First-principles data

Compound & Symmetry & System & Theory & Remark & Energy relative to the Imm2 order with 50% unlike pairs [meV/atom] \\
\hline
orthorhombic Ta$_{2}$NbN$_{3}$ & Imm2 & Imm2 configuration, 42% heteroatomic pairs & r²SCAN & doubtful: it includes the strain energy of another functional's geometry & -1.658 \\
orthorhombic W$_{2}$MoN$_{3}$ & Imm2 & Imm2 configuration, 42% heteroatomic pairs & optB86b-vdW & doubtful: it includes the strain energy of another functional's geometry & 0.963 \\